Computed values

formula, case, method, remark, result
regular Hf–O bond near the interface between amorphous InGaZn4O7 and amorphous HfO2 on top of it, "0.9 Å into the amorphous HfO2 from interface 1, total charge 0, reaction: Hf-O + H2 → Hf-H + H-O", r²SCAN+rVV10, one path at one site in one model; an end point may not be fully relaxed; the path dips below its start; not checked against measurements, "IS energy referenced to the separated reactants, neutral site and gas-phase H2 1.46 eV"
regular Ga–O bond near the interface between amorphous InGaZnO4 and amorphous Al2O3 on top of it, "2.3 Å into the amorphous InGaZnO4 from interface 1, total charge 0, reaction: among the atoms of Ga-O + H2, a step that breaks Ga-O, In-O, In-O, In-O, Zn-O, Zn-O, Zn-O, O-Al and H-H and forms In-O, In-O, Zn-O, Zn-H, Zn-O, O-H and O-Al", HISS, one path at one site in one model; may include a change elsewhere in the stack; not checked against measurements, "IS energy referenced to the separated reactants, neutral site and gas-phase H2 0.49 eV; EFS − E(site⁰) − E(H2, gas) 0.89 eV"
an O vacancy near the interface of HfO2/SiO2 on Si(001), "2.1 Å into the amorphous SiO2 from interface 3, the second interface of SiO2 with HfO2, total charge 0, reaction: Si-Si + H2 → Si-H + H-Si", HISS, one path at one site in one model; may include a change elsewhere in the stack; not checked against measurements, "IS energy referenced to the separated reactants, neutral site and gas-phase H2 -0.53 eV; apparent reaction barrier measured from the isolated neutral site and gaseous H2 1.53 eV; EFS − E(site⁰) − E(H2, gas) -2.30 eV"
"ordinary Si-O bond in the near-interface region of a-SiO2 on a-InGaZnO4, model 2", "2.1 Å into the amorphous SiO2 from interface 1, total charge 0, reaction: Si-O + H2 → Si-H + H-O", RPBE, one path at one site in one model; may include a change elsewhere in the stack; the reactants have a lower arrangement; not checked against measurements, "IS energy referenced to the separated reactants, neutral site and gas-phase H2 0.55 eV"
"near-interface V_O, monoclinic HfO2(001) on amorphous SiO2", "0.2 Å into the monoclinic HfO2 from interface 1, total charge 0, reaction: the O vacancy + H2 → 2 H on its cations", HSE06, one path at one site in one model; not checked against measurements, "IS energy referenced to the separated reactants, neutral site and gas-phase H2 0.02 eV; apparent reaction barrier measured from the isolated neutral site and gaseous H2 0.84 eV; EFS − E(site⁰) − E(H2, gas) -0.86 eV"
an O vacancy near the interface of HfO2/SiO2 on Si0.5Ge0.5(001) strained to Si, "0.3 Å into the Si0.5Ge0.5 from interface 1, the upper (001) face of Si0.5Ge0.5 against SiO2, total charge 0, reaction: Si-Si + H2 → Si-H + H-Si", r2SCAN, one path at one site in one model; not checked against measurements, "IS energy referenced to the separated reactants, neutral site and gas-phase H2 -0.25 eV; apparent reaction barrier measured from the isolated neutral site and gaseous H2 2.12 eV; EFS − E(site⁰) − E(H2, gas) 0.62 eV"
missing O atom near the interface of amorphous HfO2 with amorphous In2O3, "0.6 Å into the amorphous In2O3 from interface 1, total charge 0, reaction: the O vacancy + H2 → 2 H on its cations", HISS, one path at one site in one model; not checked against measurements, "IS energy referenced to the separated reactants, neutral site and gas-phase H2 0.62 eV; apparent reaction barrier measured from the isolated neutral site and gaseous H2 1.84 eV; EFS − E(site⁰) − E(H2, gas) 0.49 eV"
regular Si–O bond near the interface between amorphous SiO2 and amorphous ZrO2 on top of it, "1.4 Å into the amorphous SiO2 from interface 1, total charge 0, reaction: Si-O + H2 → Si-H + H-O", HSE06, one path at one site in one model; not checked against measurements, "IS energy referenced to the separated reactants, neutral site and gas-phase H2 0.08 eV; apparent reaction barrier measured from the isolated neutral site and gaseous H2 4.08 eV"
an O vacancy near the interface of SiO2 on Si0.5Ge0.5(001) strained to Si, "0.9 Å into the Si0.5Ge0.5 from interface 1, total charge 0, reaction: Si-Si + H2 → Si-H + H-Si", r2SCAN, one path at one site in one model; the reactants have a lower arrangement; not checked against measurements, "IS energy referenced to the separated reactants, neutral site and gas-phase H2 0.18 eV"
O vacancy close to the Si(001)/Si4O5N2 interface, "4.7 Å into the amorphous Si4O5N2 from interface 1, total charge 0, reaction: among the atoms of Si-Si + H2, a step that breaks H-H and forms Si-H and Si-H", r²SCAN+rVV10, one path at one site in one model; may include a change elsewhere in the stack; not checked against measurements, "IS energy referenced to the separated reactants, neutral site and gas-phase H2 0.01 eV; EFS − E(site⁰) − E(H2, gas) -2.56 eV"
regular Hf–O bond near the interface between amorphous Al2O3 and amorphous HfO2 on top of it, "1.3 Å into the amorphous HfO2 from interface 1, total charge 0, reaction: Hf-O + H2 → Hf-H + H-O", HSE06, one path at one site in one model; the bonds that change differ from those named; not checked against measurements, "IS energy referenced to the separated reactants, neutral site and gas-phase H2 1.32 eV; apparent reaction barrier measured from the isolated neutral site and gaseous H2 1.45 eV; EFS − E(site⁰) − E(H2, gas) 0.57 eV"
missing O atom near the interface of amorphous Al2O3 with amorphous In3GaZn2O8, "5.1 Å into the amorphous Al2O3 from interface 2, total charge 0, reaction: the O vacancy + H2 → 2 H on its cations", r2SCAN, one path at one site in one model; not checked against measurements, "IS energy referenced to the separated reactants, neutral site and gas-phase H2 0.74 eV; apparent reaction barrier measured from the isolated neutral site and gaseous H2 1.65 eV; EFS − E(site⁰) − E(H2, gas) 0.05 eV"
regular Al-O bond near the interface of Al2O3 on As-terminated In0.5Ga0.5As(001), "1.0 Å into the amorphous Al2O3 from interface 1, the upper As-terminated (001) face of In0.5Ga0.5As against Al2O3, total charge 0, reaction: Al-O + H2 → Al-H + H-O", RPBE, one path at one site in one model; the bonds that change differ from those named; not checked against measurements, "IS energy referenced to the separated reactants, neutral site and gas-phase H2 0.43 eV; apparent reaction barrier measured from the isolated neutral site and gaseous H2 2.64 eV; EFS − E(site⁰) − E(H2, gas) 2.31 eV"
regular Zn–O bond near the interface between amorphous InGa3Zn2O8 and amorphous HfO2 on top of it, "0.3 Å into the amorphous HfO2 from interface 1, total charge 0, reaction: Zn-O + H2 → Zn-H + H-O", HSE06, one path at one site in one model; the bonds that change differ from those named; an end point may not be fully relaxed; may include a change elsewhere in the stack; not checked against measurements, "IS energy referenced to the separated reactants, neutral site and gas-phase H2 0.87 eV; apparent reaction barrier measured from the isolated neutral site and gaseous H2 0.93 eV"
an O vacancy near the interface of amorphous HfO2 on amorphous InGaZnO4, "1.5 Å into the amorphous HfO2 from interface 2, total charge 0, reaction: the O vacancy + H2 → 2 H on its cations", RPBE, one path at one site in one model; the reactants have a lower arrangement; not checked against measurements, "IS energy referenced to the separated reactants, neutral site and gas-phase H2 1.17 eV"
a regular Al-O bond near the interface of amorphous Al2O3 on amorphous InGaZn4O7, "0.9 Å into the amorphous Al2O3 from interface 1, total charge 0, reaction: Al-O + H2 → Al-H + H-O", RPBE, one path at one site in one model; the reactants have a lower arrangement; not checked against measurements, "IS energy referenced to the separated reactants, neutral site and gas-phase H2 1.59 eV"
missing O atom near the interface of amorphous Al2O3 with amorphous SiO2, "6.1 Å into the amorphous SiO2 from interface 1, total charge 0, reaction: among the atoms of Si-Si + H2, a step that breaks H-H and forms Si-H and Si-H", r²SCAN+rVV10, one path at one site in one model; may include a change elsewhere in the stack; not checked against measurements, "IS energy referenced to the separated reactants, neutral site and gas-phase H2 -0.13 eV; EFS − E(site⁰) − E(H2, gas) -3.04 eV"
an O vacancy near the interface of amorphous Al2O3 on β-Ga2O3(-201), "0.7 Å into the amorphous Al2O3 from interface 2, total charge 0, reaction: the O vacancy + H2 → 2 H on its cations", r²SCAN+rVV10, one path at one site in one model; not checked against measurements, "IS energy referenced to the separated reactants, neutral site and gas-phase H2 1.54 eV; apparent reaction barrier measured from the isolated neutral site and gaseous H2 1.79 eV; EFS − E(site⁰) − E(H2, gas) 0.03 eV"
regular near-interface Si–Si bond in SiO2/Si0.75Ge0.25(001) (Si0.75Ge0.25 pseudomorphic to Si), "1.6 Å into the Si0.75Ge0.25 from interface 1, total charge 0, reaction: Si-Si + H2 → Si-H + H-Si", HISS, one path at one site in one model; the reactants have a lower arrangement; not checked against measurements, "IS energy referenced to the separated reactants, neutral site and gas-phase H2 0.81 eV"
regular Ga–O bond near the interface between amorphous InGa3Zn2O8 and amorphous Al2O3 on top of it, "0.9 Å into the amorphous InGa3Zn2O8 from interface 2, total charge 0, reaction: Ga-O + H2 → Ga-H + H-O", r2SCAN, one path at one site in one model; not checked against measurements, "IS energy referenced to the separated reactants, neutral site and gas-phase H2 0.55 eV; apparent reaction barrier measured from the isolated neutral site and gaseous H2 1.51 eV; EFS − E(site⁰) − E(H2, gas) 1.22 eV"
a regular Hf-O bond near the interface of orthorhombic Hf0.5Zr0.5O2(100) on amorphous SiO2, "0.2 Å into the orthorhombic Hf0.5Zr0.5O2 from interface 1, total charge 0, reaction: Hf-O + H2 → Hf-H + H-O", r2SCAN, one path at one site in one model; not checked against measurements, "IS energy referenced to the separated reactants, neutral site and gas-phase H2 -0.06 eV; apparent reaction barrier measured from the isolated neutral site and gaseous H2 2.37 eV; EFS − E(site⁰) − E(H2, gas) 0.43 eV"
V_O near the a-SiO2/1L-MoS2 interface, "2.5 Å into the amorphous SiO2 from interface 1, total charge 0, reaction: Si-Si + H2 → Si-H + H-Si", RPBE, one path at one site in one model; not checked against measurements, "IS energy referenced to the separated reactants, neutral site and gas-phase H2 0.01 eV; apparent reaction barrier measured from the isolated neutral site and gaseous H2 2.12 eV; EFS − E(site⁰) − E(H2, gas) -1.21 eV"
regular B-N bond near the interface of h-BN on monolayer MoS2, "1.8 Å into the h-BN from interface 1, total charge 0, reaction: among the atoms of B-N + H2, a step that breaks H-H and forms B-H and N-H", HSE06+D3(BJ), one path at one site in one model; an end point may not be fully relaxed; may include a change elsewhere in the stack; not checked against measurements, "IS energy referenced to the separated reactants, neutral site and gas-phase H2 0.83 eV; EFS − E(site⁰) − E(H2, gas) 2.00 eV"
a regular Zn-O bond near the interface of amorphous HfO2 on amorphous In3GaZn2O8, "0.9 Å into the amorphous HfO2 from interface 1, total charge 0, reaction: Zn-O + H2 → Zn-H + H-O", r2SCAN, one path at one site in one model; the bonds that change differ from those named; not checked against measurements, "IS energy referenced to the separated reactants, neutral site and gas-phase H2 0.31 eV; apparent reaction barrier measured from the isolated neutral site and gaseous H2 1.38 eV; EFS − E(site⁰) − E(H2, gas) 0.52 eV"
regular Hf-O bond near the interface of amorphous HfO2 on monolayer MoS2, "2.1 Å into the amorphous HfO2 from interface 1, total charge 0, reaction: Hf-O + H2 → Hf-H + H-O", r²SCAN+rVV10, one path at one site in one model; not checked against measurements, "IS energy referenced to the separated reactants, neutral site and gas-phase H2 0.38 eV; apparent reaction barrier measured from the isolated neutral site and gaseous H2 0.98 eV; EFS − E(site⁰) − E(H2, gas) 0.82 eV"
a regular Si-O bond near the interface of SiO2 on the polar faces of 4H-SiC, "1.7 Å into the amorphous SiO2 from interface 1, the Si face, (0001), of 4H-SiC against SiO2, total charge 0, reaction: Si-O + H2 → Si-H + H-O", r2SCAN, one path at one site in one model; not checked against measurements, "IS energy referenced to the separated reactants, neutral site and gas-phase H2 0.66 eV; apparent reaction barrier measured from the isolated neutral site and gaseous H2 3.70 eV; EFS − E(site⁰) − E(H2, gas) 2.56 eV"
an O vacancy near the interface of GeO2 on Ge(001), "0.6 Å into the amorphous GeO2 from interface 1, total charge 0, reaction: Ge-Ge + H2 → Ge-H + H-Ge", HISS, one path at one site in one model; the bonds that change differ from those named; may include a change elsewhere in the stack; not checked against measurements, "IS energy referenced to the separated reactants, neutral site and gas-phase H2 0.24 eV; apparent reaction barrier measured from the isolated neutral site and gaseous H2 1.54 eV; EFS − E(site⁰) − E(H2, gas) -0.69 eV"
V_O near the SiO2/GaN interface on the polar faces of GaN, "3.0 Å into the amorphous SiO2 from interface 1, the Ga face, (0001), of GaN against SiO2, total charge 0, reaction: Si-Si + H2 → Si-H + H-Si", r2SCAN, one path at one site in one model; may include a change elsewhere in the stack; not checked against measurements, "IS energy referenced to the separated reactants, neutral site and gas-phase H2 0.04 eV; apparent reaction barrier measured from the isolated neutral site and gaseous H2 2.58 eV; EFS − E(site⁰) − E(H2, gas) -0.04 eV"
V_O near the SiO2/Al0.25Ga0.75N interface on the polar faces of Al0.25Ga0.75N, "1.0 Å into the amorphous SiO2 from interface 1, the metal face, (0001), of Al0.25Ga0.75N against SiO2, total charge 0, reaction: the O vacancy + H2 → 2 H on its cations", HISS, one path at one site in one model; the reactants have a lower arrangement; not checked against measurements, "IS energy referenced to the separated reactants, neutral site and gas-phase H2 0.58 eV"
normal As-As bond close to the interface between Al2O3 and the As-terminated GaAs(001) surface, "1.0 Å into the GaAs from interface 1, the upper As-terminated (001) face of GaAs against Al2O3, total charge 0, reaction: As-As + H2 → As-H + H-As", r²SCAN+rVV10, one path at one site in one model; not checked against measurements, "IS energy referenced to the separated reactants, neutral site and gas-phase H2 -0.01 eV; apparent reaction barrier measured from the isolated neutral site and gaseous H2 1.38 eV; EFS − E(site⁰) − E(H2, gas) 0.46 eV"
V_O near the a-Al2O3/bixbyite-In2O3(001) interface, "0.0 Å into the amorphous Al2O3 from interface 2, total charge 0, reaction: the O vacancy + H2 → 2 H on its cations", r2SCAN, one path at one site in one model; not checked against measurements, "IS energy referenced to the separated reactants, neutral site and gas-phase H2 1.15 eV; apparent reaction barrier measured from the isolated neutral site and gaseous H2 1.45 eV; EFS − E(site⁰) − E(H2, gas) 0.77 eV"
O vacancy close to the Si(001)/Al2O3 interface, "0.2 Å into the amorphous Al2O3 from interface 1, the upper (001) face of Si against Al2O3, total charge 0, reaction: among the atoms of the O vacancy + H2, a step that breaks Si-Si, Al-O, O-Al, O-Al and H-H and forms Si-H, Si-H, Si-H and Al-H", RPBE, one path at one site in one model; not checked against measurements, "IS energy referenced to the separated reactants, neutral site and gas-phase H2 0.59 eV; EFS − E(site⁰) − E(H2, gas) 1.22 eV"